[ωB97M-V/SMD//B3LYP-D4] third intermediate (INT3) in the aqueous cleavage of the Si-N bond of SiF₃-NHCH₃, a cluster model of SiCN, by the HF₂⁻ anion, 3 further explicit waters, etchant at 1 mol/L, associative path; at this point: adduct: Si-N WBO (bond to leaving group) = 0.43, IAO atomic charge at the Si centre = 1.99 e, leaving N atom charge (IAO) = -0.61 e
[ωB97M-V/SMD//B3LYP-D4] the third transition state in the aqueous cleavage of the Si-N bond of Si(NH2)(OH)2-NH2 (a cluster model of silicon nitride) by water (helped by H3PO4), 3 further explicit waters, etchant at 1 mol/L, associative path; at this point: Si-N breaks: Si-N WBO (bond to leaving group) = 0.11, IAO atomic charge at the Si centre = 1.91 e, leaving N atom charge (IAO) = -0.85 e
[ωB97M-V/SMD//B3LYP-D4] first intermediate in the aqueous cleavage of the Si-N bond of Si(OSiH3)2(NH2)-NHSiH3 (a cluster model of silicon oxynitride) by H2PO4⁻, 3 further explicit waters, etchant at 1 mol/L, associative path; at this point: adduct: Si-N WBO (bond to leaving group) = 0.77, IAO atomic charge at the Si centre = 1.79 e, leaving N atom charge (IAO) = -1.16 e
[ωB97M-V/SMD//B3LYP-D4] third transition state in the aqueous cleavage of the Si-N bond of Si(NH2)F2-N(SiH3)2 (a cluster model of silicon nitride) by HF with H3PO4, 3 further explicit waters, etchant at 1 mol/L, its parts already together, associative path; at this point: 2 H transfers: Si-N WBO (bond to leaving group) = 0.57, IAO atomic charge at the Si centre = 1.90 e, leaving N atom charge (IAO) = -1.24 e